* α-cristobalite SiO2(101) with 2.4 OSiMe3 and 2.4 OH per nm², O atom (in O3; bonded to 2 O) of reacted O3 (turned into CH3O3 (with CH3 from the slab, on Si)), coverage 0.61 per nm²: HSE06 ΔSCF on r²SCAN+rVV10 geometries (remark: its lab check passed, but had no case like this; one of several forms of this termination; other products may be lower; less sure, as electrons probably drifted into a level that the hole pulls down) O 1s core-electron binding energy (CEBE) from the adsorbate-free substrate's vacuum level on a scale anchored to one measured line 539.99 eV, oxygen 1s core-electron binding energy shift (ΔCEBE) from the same level in the substrate 2.76 eV